First-principles data

- Wulff-shaped particle of non-polar orthorhombic (Pbcn) HfO2, with water at a chemical potential of -1.5 eV from a free molecule's energy at 0 K, from bulk and surface energies alone: LDA on r²SCAN+rVV10 geometries (remark: the same calculation in r2SCAN+rVV10 missed its lab check; rough under about 2 nm) equivalent sphere diameter below which it is more stable than the monoclinic (P21/c) phase (at that phase's density) 0.55 nm